Mo(CO)6 on H-terminated diamond(100)-(2×1), one H per dimer atom, coverage 0.99 per nm², intact | r2SCAN+rVV10 | surface deformation energy: 0.00 eV | adsorbate deformation energy: 0.01 eV | interaction energy between the distorted adsorbate and distorted surface: -0.38 eV | non-local van der Waals contribution to the adsorption energy: -0.34 eV
Mo(110), with half a layer of O in threefold hollows (2×1), surface Mo atom (bonded to O and 10 Mo, and to F of the adsorbate; 1.1 Å below the adsorbate-free surface's top heavy atom) beside intact adsorbed SiF4, coverage 0.89 per nm² | PBEsol ΔSCF on r2SCAN+rVV10 geometries (remark: its lab check passed, but had no case like this; partly dissociated, with a bond stretched by over 18%; at best metastable, as a reacted form is lower) | Mo 3d5/2 BE (vs. EF, one-point calibration to experiment): 228.16 eV | Mo 3d5/2 core-level shift with respect to the substrate line: 0.27 eV
an O vacancy near the interface of monoclinic HfO2(001) on amorphous SiO2, 3.4 Å into the monoclinic HfO2 from interface 1, at a site bonded to 3 Hf | DFT (r2SCAN) (remark: one site in one model; a nearby site is lower; a lower state of another sort isn't counted; the same calculation in HSE06 missed its lab check) | U_eff (q = 0): 1.28 eV
low-density non-crystalline InGaZnO4 (mass density 5.24 g/cm³), O atom (bonded to 1 In and 2 Zn; 3.76 Å from the defect) at an O vacancy (charge +2; the missing O was bonded to 1 In, 1 Ga and 1 Zn; nearest metals In at 2.6 Å, Zn at 2.9 Å and Zn at 3.4 Å) | DFT (r2SCAN) (remark: not checked against measurements; a learned potential made the glass; includes a lasting rearrangement of the glass; without the cell's charged background, about 0.2 eV higher per unit of positive charge; with the core hole its sign may differ) | initial-state O 1s core-level binding energy shift relative to the O average in the defect-free film: 0.05 eV | initial-state O 1s core-level shift (CLS) from the same atom's binding energy in the pristine structure: 0.42 eV
diamond cubic Si (Fd-3m), C on Si's site next to interstitial Co, charge 0, spin 1/2, about C2v symmetry, nucleus: Co with 9 Si at 2.34 to 2.66 Å, part of the defect and with the most spin | hybrid DFT (HSE06) (remark: transition-metal guests' couplings missed their lab check; the orbital term is left out, and may be large) | ⁵⁹Co principal A value of smallest magnitude: -85.8 MHz | intermediate-magnitude principal value of the ⁵⁹Co hyperfine tensor: -99.7 MHz | ⁵⁹Co principal hyperfine coupling constant of largest magnitude: -492 MHz | core-polarisation part of A_iso(⁵⁹Co): -292 MHz
amorphous InGaZnO_x (In/Ga/Zn molar ratio 1/1/2), interstitial H (charge 0; as H on metal; nearest metals Zn at 1.7 Å, Ga at 2.0 Å, Zn at 2.3 Å, Ga at 2.5 Å and Ga at 3.4 Å) | HSE06 on r2SCAN geometries (remark: not checked against measurements; a learned potential made the glass; the structure isn't a minimum in HSE06; this form is never the stable one in HSE06) | standard deviation σ of the entire In, Ga and H hyperfine pattern in ESR: 16.7 mT | root-mean-square width of the entire electron spin resonance spectrum arising from indium, gallium and hydrogen hyperfine interactions (neglecting the nucleus that broadens it most): 7.4 mT | normalized participation ratio of the spin density (~160-atom cell): 0.035
the gas-phase ion-pair formation e⁻ + IrH2Cl2 → IrHCl2⁺ + H⁻ + e⁻ | PBE0-D3(BJ)//ωB97X-D3(BJ) (remark: not checked against measurements) | Eth (thermochemical, 0 K): 11.65 eV
Hf2Si2O5N2 glass, reaction Si-O + HF → Si-F + H-O of one molecule with one Si-O bond, at one 1.68 Å bond picked as typical, with the attacked Si bonded to 2 O and 2 N, and the leaving O to 1 Si and 2 Hf at angles of 92° and 127° to the bond, in the product | r2SCAN+rVV10 (remark: a learned potential made the glass; other bonds change too; the attacked bond doesn't fully break) | Si(attacked)–O(leaving) distance: 1.96 Å | separation between the Si under attack and the incoming molecule's F: 1.65 Å | F(molecule)–H(transferred) distance: 2.51 Å | distance between the leaving O and the transferred H: 0.99 Å
In_Co in CoAl(110) (Al/Co-terminated, site depth 2.1 Å) | RPBE on rescaled rev-vdW-DF2 geometries (remark: the same calculation in rev-vdW-DF2 missed its lab check on pure metals; metastable, as a structure with a displaced host atom lies over 1 eV lower) | E_f(In_Co) vs. InH3(g) − 3/2 H2(g) and FM solid Co: 0.85 eV | segregation energy relative to the equivalent site 4.1 Å below the surface (negative if this site is favored): -0.98 eV
GaN with dual cation substitution by Zn (4.17%) and Si (4.17%) in the layered-hexagonal (h-BN-type) phase, layers held planar, stress-free, one quasi-random Ga44Zn2Si2N48 cell | DFT (LDA) (remark: not checked against measurements) | lattice constant a: 3.271 Å | lattice constant c: 4.660 Å
wurtzite zinc(II) oxide (P63mc, no. 186), O-site vacancy, charge 0, atom: O with 4 Zn at 1.96 to 1.98 Å, 5.2 Å from the defect | PBEsol ΔSCF on r2SCAN geometries (remark: such values missed their lab check) | O 1s core-level shift (CLS) referenced to the ideal bulk crystal: 0.04 eV
gas-phase dissociation InMe(SiMe3) → In(SiMe3) + CH3 | ωB97M-V//ωB97X-D3(BJ) (remark: not checked against measurements) | energy required to break the bond at T = 0 K: 1.47 eV
bare α-quartz SiO2(0001), closed by siloxane bridges, band of the rock of CH3 bonded to C (mixed with the rock of CH2 bonded to C and N; the 4th highest in wavenumber of 4 such; 2 modes per cell) at the reacting site after the step Hf(NEtMe)4 → Hf(NEtMe)3* + NEtMe*, 1.4 nm² cell | r2SCAN+rVV10 (remark: such values missed their lab check in r2SCAN+rVV10; the product may have lower forms) | position of the band's lowest-lying mode in the harmonic approximation: 794 1/cm | max. harmonic freq. in the band: 800 1/cm
HNMe2 adsorbed on β-Si3N4(0001) with 6.0 NH2 and 6.0 NH per nm², coverage 0.67 per nm², intact | rev-vdW-DF2//r2SCAN+rVV10 (remark: not checked against measurements) | energy of adsorption, negative when adsorption is favorable: -0.35 eV
amorphous In-Zn-O with In:Zn = 5:1, In atom (bonded to 6 O at 2.12 to 2.28 Å), defect-free, quenched sample 2 | HSE06 on r2SCAN geometries (remark: such values missed their lab check, which had only other elements; a learned potential made the glass) | ¹¹⁵In quadrupolar coupling constant C_Q: 204 MHz
layered hexagonal Ga0.75Sc0.25N (held flat) where O fills 6.25% of the anion sites and compensating vacancies fill 2.08% of the cation sites, stress-free, one quasi-random Ga35Sc12N45O3 cell | r2SCAN+rVV10 | effective coordination of O atoms: 3.2 | average length of bonds to O: 2.008 Å